Relaxed structures from a DFT study of Ga on Si's site at the Si core of the Frank partial of vacancy type in SiC (P63mc)

They can include metastable forms and reference structures, such as a clean host or a free molecule. Learned potentials proposed many of the starting structures, and made any amorphous part.

The defect in the dipole's cell (C360GaSi359, charge -1), relaxed in r2SCAN:
720
Lattice="15.9459 -19.0004 0.0069 16.0182 19.0004 0.1043 0 0 12.3107" pbc="T T T"
Si 21.267 -10.886 0.045
C 14.197 -6.49 0.049
Si 19.483 -8.446 0.06
C 19.483 -6.549 0.075
Si 15.987 -5.918 0.078
Si 21.232 -5.87 0.076
C 16.025 -4.04 0.096
C 21.256 -4 0.095
C 10.709 -3.706 0.068
Si 17.793 -3.436 0.112
Si 12.552 -3.338 0.105
C 8.989 2.863 0.119
Si 21.249 3.991 0.147
C 10.689 5.603 0.116
Si 7.117 5.745 0.066
C 16.011 5.93 0.124
C 21.276 5.852 0.107
Si 12.457 6.374 0.12
Si 17.771 6.571 0.116
C 7.133 7.651 0.063
C 12.47 8.252 0.097
C 17.769 8.464 0.091
Si 10.661 8.68 0.087
Si 15.992 9.078 0.091
C 10.666 10.562 0.065
C 17.874 -1.56 0.15
C 12.692 -1.51 0.187
Si 10.981 -0.872 0.236
Si 16.133 -0.935 0.161
Si 21.36 -0.914 0.151
C 16.126 0.933 0.194
Si 14.39 1.55 0.209
Si 19.54 1.551 0.223
C 14.294 3.41 0.164
C 19.493 3.423 0.157
Si 10.733 3.744 0.154
Si 16.033 4.056 0.154
C 11.043 0.918 0.295
C 21.277 0.917 0.304
Si 9.223 1.023 0.398
Si 6.355 0.232 1.223
C 4.491 -0.357 1.344
C 25.257 0.461 1.345
C 7.998 -3.316 1.406
C 2.627 -2.901 1.443
Si 4.456 -2.304 1.417
Si 0.788 0.326 1.423
C 16.781 -16.754 1.468
C 18.618 -14.202 1.519
C 13.232 -14.038 1.499
Si 15.032 -13.481 1.512
Si 20.411 -13.522 1.547
C 15.041 -11.57 1.542
C 9.73 -11.096 1.518
Si 13.291 -10.817 1.536
C 7.942 -8.384 1.501
Si 11.52 -8.147 1.538
C 6.164 -5.672 1.476
Si 7.971 -5.223 1.462
Si 24.229 -1.105 1.539
C 30.891 -0.307 1.536
Si 27.184 0.533 1.478
C 6.349 2.283 1.479
Si 2.663 2.881 1.468
C 20.416 -11.608 1.574
Si 18.622 -10.989 1.562
C 18.703 -9.135 1.582
C 13.264 -8.928 1.554
C 23.931 -8.749 1.6
Ga 16.828 -8.457 1.573
Si 22.121 -8.31 1.596
C 16.845 -6.46 1.607
C 22.121 -6.439 1.611
C 11.519 -6.264 1.557
Si 18.601 -5.926 1.615
Si 13.347 -5.838 1.592
Si 23.864 -5.713 1.601
C 13.399 -3.983 1.639
C 18.657 -4.047 1.643
C 23.846 -3.891 1.598
Si 20.399 -3.4 1.643
Si 9.819 -3.012 1.61
Si 25.497 -2.978 1.592
C 29.109 -2.934 1.566
C 27.364 2.521 1.562
Si 29.187 3.029 1.574
Si 8.037 3.306 1.632
Si 23.878 3.801 1.578
C 8.03 5.215 1.618
C 23.932 5.648 1.588
Si 25.755 6.006 1.601
Si 9.776 6.096 1.647
Si 20.415 6.509 1.644
C 9.8 7.979 1.628
Si 7.983 8.372 1.605
C 15.124 8.422 1.635
C 20.417 8.392 1.621
Si 23.996 8.726 1.608
Si 13.33 8.94 1.631
Si 18.656 9.078 1.625
C 13.321 10.84 1.608
C 18.641 10.977 1.606
Si 11.511 11.297 1.602
Si 22.203 11.417 1.602
Si 16.858 11.634 1.604
C 11.497 13.213 1.589
C 16.841 13.556 1.582
Si 13.216 14.087 1.58
Si 18.638 14.175 1.575
Si 14.97 16.755 1.553
Si 15.185 -3.416 1.65
C 15.278 -1.548 1.699
C 20.495 -1.538 1.684
Si 13.551 -0.915 1.725
Si 18.733 -0.938 1.695
Si 16.96 1.562 1.733
C 11.679 3.32 1.706
C 16.897 3.44 1.697
C 22.093 3.36 1.691
Si 13.41 3.989 1.697
Si 18.642 4.056 1.692
C 13.372 5.84 1.663
C 18.641 5.932 1.659
Si 15.125 6.536 1.659
C 9.95 -1.18 1.804
C 13.568 0.928 1.758
C 18.698 0.93 1.752
Si 11.829 1.506 1.809
Si 22.168 1.514 1.882
C 8.764 -0.069 2.046
C 7.281 -0.558 2.611
Si 24.478 1.275 2.831
Si 7.181 -2.509 2.9
Si 3.565 0.307 2.916
C 14.039 -16.693 3.003
Si 15.873 -16.095 3.012
C 15.912 -14.174 3.047
Si 12.383 -13.295 3.043
Si 8.848 -7.847 3.039
C 8.832 -5.947 3.018
Si 5.313 -4.946 3.007
C 5.345 -3.002 2.966
C 1.717 -0.325 2.952
C 28.057 -0.27 3.039
C 3.585 2.236 2.998
Si 5.404 2.907 3.027
Si 17.711 -13.549 3.061
C 17.716 -11.637 3.092
C 12.382 -11.383 3.07
Si 15.934 -10.96 3.098
Si 21.267 -10.886 3.12
Si 10.64 -10.566 3.06
C 21.273 -8.998 3.14
C 10.596 -8.675 3.07
Si 14.182 -8.375 3.114
Si 19.483 -8.446 3.115
Si 24.8 -8.043 3.141
C 14.197 -6.489 3.131
C 19.484 -6.549 3.147
C 24.802 -6.171 3.139
Si 15.987 -5.918 3.139
Si 10.664 -5.572 3.095
Si 26.521 -5.27 3.134
C 10.709 -3.706 3.145
Si 22.991 -3.319 3.136
C 26.494 -3.339 3.128
Si 28.157 -2.334 3.1
C 23.157 -1.421 3.11
Si 29.959 0.357 3.071
C 24.697 3.093 3.095
Si 26.543 3.327 3.111
C 5.385 4.865 3.081
C 26.6 5.248 3.135
Si 7.117 5.745 3.144
Si 23.075 6.331 3.139
C 7.133 7.65 3.143
C 23.076 8.206 3.145
C 10.666 10.562 3.143
C 21.303 10.848 3.143
C 15.975 10.981 3.147
Si 14.175 11.552 3.142
Si 19.538 11.588 3.141
C 14.147 13.493 3.122
C 19.528 13.508 3.119
Si 15.928 14.188 3.117
C 15.902 16.117 3.095
Si 17.727 16.751 3.083
C 15.88 -9.109 3.196
Si 21.232 -5.87 3.151
C 16.025 -4.041 3.193
C 21.256 -3.999 3.173
Si 17.794 -3.436 3.188
Si 12.552 -3.338 3.182
C 17.874 -1.56 3.23
Si 16.133 -0.935 3.241
Si 21.36 -0.914 3.229
C 8.989 2.863 3.197
C 14.294 3.41 3.241
C 19.493 3.423 3.235
Si 10.733 3.744 3.232
Si 21.249 3.991 3.225
Si 16.033 4.056 3.232
C 10.689 5.603 3.194
C 16.011 5.93 3.202
C 21.276 5.852 3.184
Si 12.457 6.374 3.197
Si 17.771 6.571 3.194
C 12.47 8.252 3.175
C 17.769 8.464 3.169
Si 10.661 8.68 3.165
Si 21.322 8.958 3.156
Si 15.992 9.078 3.169
C 12.692 -1.51 3.265
Si 10.981 -0.872 3.314
C 16.127 0.932 3.273
Si 14.39 1.55 3.287
Si 19.54 1.551 3.301
C 11.043 0.918 3.373
C 21.278 0.917 3.383
Si 9.223 1.023 3.476
Si 6.355 0.232 4.301
C 4.491 -0.357 4.421
C 25.257 0.46 4.423
C 16.781 -16.755 4.545
Si 7.971 -5.223 4.539
C 7.998 -3.316 4.484
C 2.627 -2.901 4.52
Si 4.456 -2.304 4.494
Si 0.788 0.325 4.501
Si 2.663 2.88 4.545
C 18.617 -14.202 4.596
C 13.229 -14.043 4.577
Si 15.028 -13.491 4.593
Si 20.405 -13.517 4.624
C 15.034 -11.588 4.629
C 9.729 -11.097 4.595
Si 18.604 -10.992 4.635
Si 13.285 -10.821 4.616
C 13.243 -8.929 4.641
C 7.942 -8.384 4.578
Si 11.509 -8.147 4.62
C 11.518 -6.263 4.635
C 6.164 -5.672 4.553
C 29.109 -2.934 4.643
Si 24.228 -1.105 4.617
C 30.891 -0.307 4.613
Si 27.184 0.532 4.555
C 6.349 2.283 4.557
C 27.363 2.519 4.639
Si 14.971 16.755 4.631
C 20.402 -11.59 4.651
C 18.597 -9.096 4.657
C 23.933 -8.748 4.682
Si 16.814 -8.466 4.655
Si 22.124 -8.308 4.675
C 16.842 -6.568 4.681
C 22.121 -6.438 4.688
Si 18.607 -5.945 4.687
Si 13.343 -5.834 4.667
Si 23.865 -5.713 4.678
C 18.647 -4.065 4.72
C 13.397 -3.981 4.718
C 23.846 -3.891 4.676
Si 15.182 -3.412 4.73
Si 20.395 -3.408 4.719
Si 9.818 -3.011 4.687
Si 25.498 -2.978 4.67
Si 29.185 3.026 4.651
Si 8.038 3.307 4.71
Si 23.878 3.801 4.655
C 8.03 5.216 4.697
C 23.932 5.648 4.666
C 13.372 5.84 4.741
C 18.641 5.932 4.736
Si 25.755 6.006 4.678
Si 9.777 6.096 4.725
Si 15.126 6.536 4.736
Si 20.415 6.51 4.721
C 9.8 7.979 4.707
Si 7.983 8.373 4.683
C 15.124 8.422 4.712
C 20.417 8.392 4.699
Si 23.995 8.726 4.685
Si 13.33 8.94 4.709
Si 18.656 9.078 4.703
C 13.321 10.84 4.685
C 18.641 10.977 4.683
Si 11.511 11.297 4.68
Si 22.202 11.417 4.679
Si 16.858 11.634 4.681
C 11.497 13.213 4.667
C 16.841 13.556 4.66
Si 13.217 14.087 4.658
Si 18.638 14.175 4.653
C 15.276 -1.546 4.78
C 20.492 -1.544 4.761
Si 13.55 -0.915 4.803
Si 18.732 -0.938 4.772
C 13.568 0.928 4.835
C 18.698 0.929 4.831
Si 16.96 1.562 4.811
C 11.679 3.321 4.784
C 16.897 3.44 4.774
C 22.093 3.36 4.769
Si 13.41 3.989 4.775
Si 18.642 4.056 4.769
C 9.95 -1.179 4.882
Si 11.828 1.506 4.886
Si 22.167 1.514 4.961
C 8.764 -0.069 5.124
C 7.281 -0.559 5.689
Si 24.478 1.275 5.909
C 5.345 -3.002 6.044
Si 7.18 -2.509 5.978
C 1.717 -0.326 6.03
Si 3.565 0.307 5.994
C 14.039 -16.694 6.081
Si 15.873 -16.098 6.091
C 15.913 -14.179 6.125
Si 17.711 -13.554 6.138
Si 12.381 -13.297 6.121
C 12.378 -11.386 6.149
Si 10.635 -10.566 6.138
Si 8.843 -7.847 6.119
C 8.83 -5.947 6.096
Si 5.312 -4.946 6.084
C 28.057 -0.271 6.117
Si 29.959 0.356 6.149
C 3.585 2.237 6.076
Si 5.403 2.909 6.104
C 17.716 -11.638 6.17
Si 15.938 -10.969 6.164
Si 21.262 -10.884 6.198
C 15.933 -9.075 6.199
C 21.254 -8.997 6.207
C 10.589 -8.675 6.151
Si 14.175 -8.369 6.179
Si 19.469 -8.437 6.199
Si 24.801 -8.042 6.219
C 14.195 -6.488 6.207
C 19.482 -6.547 6.227
C 24.802 -6.17 6.216
Si 15.984 -5.933 6.221
Si 21.234 -5.869 6.229
Si 10.662 -5.571 6.173
Si 26.521 -5.27 6.212
C 10.708 -3.706 6.224
Si 22.99 -3.319 6.213
C 26.494 -3.339 6.206
Si 28.157 -2.334 6.177
C 23.155 -1.421 6.188
C 24.697 3.093 6.173
Si 26.543 3.326 6.189
C 5.383 4.87 6.157
C 26.599 5.247 6.213
Si 7.116 5.746 6.221
Si 23.075 6.331 6.217
C 7.128 7.653 6.22
C 23.075 8.206 6.223
C 17.769 8.464 6.246
Si 10.66 8.68 6.242
Si 21.322 8.958 6.233
Si 15.992 9.078 6.246
C 10.667 10.562 6.222
C 21.302 10.849 6.22
C 15.975 10.981 6.224
Si 14.175 11.552 6.22
Si 19.538 11.588 6.218
C 14.148 13.494 6.2
C 19.527 13.508 6.196
Si 15.928 14.188 6.195
C 15.902 16.117 6.173
Si 17.727 16.751 6.161
C 16.03 -4.058 6.261
C 21.253 -4 6.25
Si 17.794 -3.441 6.265
Si 12.55 -3.337 6.26
C 17.874 -1.564 6.306
C 12.691 -1.51 6.343
Si 16.133 -0.934 6.318
Si 21.358 -0.916 6.306
C 8.989 2.863 6.275
C 14.295 3.41 6.319
C 19.493 3.423 6.313
Si 10.734 3.744 6.31
Si 21.249 3.991 6.303
Si 16.033 4.056 6.309
C 10.689 5.603 6.272
C 16.011 5.93 6.279
C 21.276 5.852 6.262
Si 12.458 6.374 6.275
Si 17.771 6.571 6.271
C 12.47 8.252 6.253
Si 10.98 -0.871 6.392
C 16.127 0.932 6.351
Si 14.391 1.55 6.364
Si 19.54 1.551 6.379
C 11.043 0.918 6.451
C 21.277 0.915 6.46
Si 9.223 1.023 6.554
Si 6.355 0.233 7.378
C 4.491 -0.357 7.499
C 25.257 0.46 7.501
C 16.782 -16.757 7.623
C 6.163 -5.672 7.631
Si 7.97 -5.222 7.617
C 7.997 -3.315 7.561
C 2.627 -2.901 7.598
Si 4.456 -2.304 7.572
Si 0.788 0.324 7.579
Si 27.184 0.532 7.633
C 6.348 2.285 7.634
Si 2.663 2.879 7.623
C 18.617 -14.202 7.674
C 13.231 -14.04 7.654
Si 15.03 -13.489 7.667
Si 20.405 -13.517 7.702
C 15.038 -11.574 7.697
C 20.401 -11.589 7.729
C 9.726 -11.098 7.673
Si 18.604 -10.995 7.717
Si 13.284 -10.823 7.691
C 18.599 -9.096 7.736
C 13.258 -8.931 7.71
Si 16.825 -8.46 7.732
C 7.938 -8.384 7.656
Si 11.51 -8.147 7.693
C 11.518 -6.264 7.712
Si 13.341 -5.833 7.747
Si 25.497 -2.978 7.747
C 29.11 -2.934 7.721
Si 24.228 -1.105 7.694
C 30.891 -0.308 7.691
C 27.364 2.52 7.717
Si 29.186 3.027 7.729
Si 23.877 3.801 7.733
C 23.931 5.647 7.744
C 11.498 13.213 7.744
C 16.841 13.556 7.737
Si 13.217 14.087 7.736
Si 18.638 14.175 7.731
Si 14.971 16.755 7.709
C 23.927 -8.748 7.756
Si 22.116 -8.307 7.751
C 16.844 -6.567 7.76
C 22.119 -6.438 7.766
Si 18.609 -5.941 7.77
Si 23.865 -5.713 7.756
C 18.646 -4.064 7.799
C 13.397 -3.982 7.794
C 23.845 -3.891 7.753
Si 15.184 -3.42 7.806
Si 20.395 -3.407 7.798
Si 9.817 -3.011 7.765
C 20.491 -1.544 7.839
Si 18.731 -0.939 7.85
Si 8.037 3.307 7.787
C 22.092 3.359 7.846
Si 18.642 4.056 7.847
C 8.029 5.217 7.774
C 13.372 5.84 7.819
C 18.641 5.933 7.814
Si 25.753 6.005 7.756
Si 9.776 6.096 7.802
Si 15.126 6.536 7.814
Si 20.415 6.51 7.799
C 9.798 7.98 7.784
Si 7.981 8.374 7.761
C 15.124 8.422 7.79
C 20.417 8.392 7.777
Si 23.993 8.726 7.763
Si 13.33 8.94 7.787
Si 18.656 9.078 7.781
C 13.322 10.841 7.763
C 18.641 10.977 7.761
Si 11.513 11.297 7.757
Si 22.2 11.417 7.757
Si 16.858 11.634 7.759
C 15.278 -1.552 7.854
Si 13.551 -0.916 7.88
C 13.569 0.927 7.913
C 18.697 0.928 7.908
Si 16.96 1.563 7.888
C 11.68 3.32 7.861
C 16.897 3.44 7.852
Si 13.411 3.989 7.853
C 9.949 -1.179 7.96
Si 11.829 1.505 7.964
Si 22.167 1.514 8.038
C 8.764 -0.068 8.202
C 7.281 -0.558 8.766
Si 24.478 1.275 8.987
C 5.345 -3.002 9.122
Si 7.18 -2.509 9.055
C 1.717 -0.326 9.108
Si 3.565 0.307 9.072
C 14.039 -16.694 9.159
Si 15.873 -16.098 9.167
C 15.913 -14.179 9.199
Si 17.711 -13.554 9.217
Si 12.381 -13.297 9.198
C 17.715 -11.638 9.248
C 12.378 -11.386 9.224
Si 15.938 -10.969 9.241
Si 10.635 -10.567 9.214
C 15.932 -9.075 9.25
C 10.589 -8.675 9.223
Si 8.843 -7.847 9.194
C 8.831 -5.947 9.173
Si 5.312 -4.946 9.162
C 28.057 -0.271 9.194
Si 29.959 0.356 9.227
C 3.585 2.237 9.154
Si 5.403 2.909 9.181
C 5.383 4.87 9.234
Si 17.727 16.751 9.239
Si 21.262 -10.884 9.278
C 21.254 -8.997 9.284
Si 14.175 -8.369 9.255
Si 19.469 -8.437 9.286
Si 24.801 -8.042 9.294
C 14.195 -6.488 9.283
C 19.482 -6.547 9.306
C 24.802 -6.17 9.293
Si 15.984 -5.933 9.306
Si 21.234 -5.869 9.309
Si 10.662 -5.571 9.251
Si 26.521 -5.27 9.289
C 16.03 -4.058 9.338
C 21.253 -4 9.328
C 10.708 -3.706 9.3
Si 17.794 -3.441 9.345
Si 12.55 -3.337 9.338
Si 22.99 -3.319 9.292
C 26.494 -3.339 9.283
Si 28.157 -2.334 9.255
C 23.155 -1.421 9.265
C 24.697 3.093 9.25
Si 26.543 3.326 9.266
C 26.599 5.247 9.29
C 10.689 5.603 9.349
Si 7.116 5.746 9.299
C 21.276 5.852 9.34
Si 23.075 6.331 9.295
Si 17.771 6.572 9.349
C 7.128 7.653 9.297
C 23.075 8.206 9.301
C 12.47 8.252 9.33
C 17.769 8.464 9.324
Si 10.661 8.68 9.32
Si 21.321 8.958 9.311
Si 15.992 9.078 9.324
C 10.667 10.562 9.297
C 21.302 10.849 9.299
C 15.975 10.981 9.302
Si 14.175 11.552 9.298
Si 19.538 11.588 9.297
C 14.148 13.493 9.278
C 19.527 13.508 9.274
Si 15.928 14.188 9.273
C 15.902 16.117 9.25
C 17.874 -1.564 9.384
C 12.691 -1.51 9.42
Si 16.133 -0.934 9.394
Si 21.358 -0.916 9.385
C 16.127 0.933 9.427
Si 14.391 1.55 9.442
C 8.989 2.863 9.352
C 14.295 3.41 9.397
C 19.493 3.423 9.39
Si 10.733 3.745 9.387
Si 21.249 3.991 9.38
Si 16.033 4.056 9.387
C 16.011 5.93 9.357
Si 12.458 6.374 9.353
Si 10.98 -0.871 9.469
C 11.043 0.918 9.528
C 21.277 0.916 9.538
Si 19.54 1.551 9.456
Si 9.223 1.023 9.632
Si 6.355 0.232 10.456
C 7.998 -3.316 10.639
Si 4.456 -2.304 10.65
C 4.491 -0.357 10.577
C 25.257 0.46 10.578
C 16.781 -16.755 10.701
C 13.228 -14.043 10.732
Si 15.028 -13.491 10.741
C 7.942 -8.384 10.734
C 6.164 -5.672 10.709
Si 7.971 -5.223 10.695
C 2.627 -2.901 10.676
Si 0.788 0.325 10.657
Si 27.184 0.532 10.711
C 6.349 2.283 10.711
Si 2.663 2.88 10.701
C 18.617 -14.202 10.752
Si 20.405 -13.517 10.781
C 15.033 -11.588 10.764
C 20.402 -11.59 10.807
C 9.729 -11.097 10.751
Si 18.603 -10.992 10.799
Si 13.285 -10.821 10.766
C 18.597 -9.096 10.816
C 13.243 -8.929 10.777
C 23.933 -8.748 10.83
Si 16.814 -8.466 10.808
Si 22.125 -8.308 10.827
Si 11.508 -8.147 10.766
C 16.842 -6.569 10.839
C 22.121 -6.438 10.843
C 11.518 -6.263 10.789
Si 13.343 -5.834 10.828
Si 23.865 -5.713 10.833
C 23.846 -3.891 10.83
Si 9.818 -3.011 10.843
Si 25.497 -2.978 10.825
C 29.109 -2.934 10.799
Si 24.228 -1.105 10.772
C 30.891 -0.307 10.769
C 27.363 2.519 10.795
Si 29.185 3.026 10.807
Si 23.877 3.801 10.811
C 23.932 5.648 10.821
Si 25.755 6.006 10.834
Si 7.983 8.373 10.838
Si 23.995 8.726 10.841
C 13.321 10.84 10.84
C 18.641 10.977 10.839
Si 11.511 11.297 10.834
Si 22.202 11.417 10.835
Si 16.858 11.634 10.837
C 11.497 13.213 10.822
C 16.841 13.556 10.815
Si 13.217 14.087 10.813
Si 18.638 14.175 10.809
Si 14.971 16.755 10.786
Si 18.607 -5.945 10.853
C 18.646 -4.065 10.877
C 13.397 -3.981 10.87
Si 15.182 -3.411 10.881
Si 20.395 -3.408 10.877
C 15.276 -1.546 10.928
C 20.492 -1.544 10.917
Si 18.732 -0.938 10.928
Si 8.037 3.307 10.865
C 11.679 3.321 10.939
C 16.897 3.44 10.93
C 22.093 3.36 10.923
Si 13.41 3.989 10.93
Si 18.642 4.056 10.925
C 8.03 5.216 10.85
C 13.372 5.84 10.896
C 18.641 5.932 10.892
Si 9.777 6.096 10.88
Si 15.126 6.536 10.892
Si 20.415 6.51 10.877
C 9.8 7.979 10.861
C 15.124 8.422 10.868
C 20.417 8.392 10.855
Si 13.33 8.94 10.864
Si 18.656 9.078 10.858
C 9.949 -1.179 11.038
Si 13.55 -0.914 10.957
C 13.568 0.928 10.99
C 18.698 0.929 10.985
Si 11.828 1.506 11.042
Si 16.96 1.562 10.966
Si 22.168 1.515 11.115
C 8.764 -0.069 11.279
C 7.281 -0.558 11.844
Si 7.181 -2.509 12.133
Si 3.565 0.307 12.149
Si 24.478 1.275 12.064
C 14.039 -16.693 12.236
Si 15.873 -16.095 12.246
Si 5.313 -4.946 12.24
C 5.345 -3.002 12.2
C 1.717 -0.325 12.186
C 3.585 2.236 12.231
C 15.912 -14.174 12.278
Si 17.711 -13.549 12.295
Si 12.383 -13.295 12.276
C 17.716 -11.637 12.327
C 12.382 -11.383 12.303
Si 15.932 -10.962 12.307
Si 10.64 -10.566 12.293
C 15.878 -9.111 12.252
C 10.596 -8.675 12.303
Si 14.18 -8.376 12.32
Si 8.848 -7.848 12.273
C 8.832 -5.947 12.251
Si 10.664 -5.572 12.329
Si 28.157 -2.334 12.333
C 23.157 -1.42 12.343
C 28.058 -0.27 12.272
Si 29.959 0.357 12.305
Si 5.404 2.908 12.258
C 24.697 3.093 12.328
Si 26.543 3.327 12.344
C 5.385 4.865 12.31
C 15.902 16.117 12.328
Si 17.727 16.752 12.316
C 21.273 -8.998 12.352
Si 24.8 -8.043 12.373
C 24.802 -6.17 12.371
Si 26.521 -5.27 12.367
Si 22.99 -3.319 12.369
C 26.494 -3.339 12.361
C 26.6 5.248 12.368
Si 23.075 6.331 12.372
C 23.076 8.206 12.379
Si 21.322 8.958 12.389
C 21.303 10.848 12.376
C 15.975 10.981 12.38
Si 14.175 11.552 12.375
Si 19.538 11.587 12.374
C 14.147 13.494 12.355
C 19.528 13.508 12.352
Si 15.928 14.188 12.35
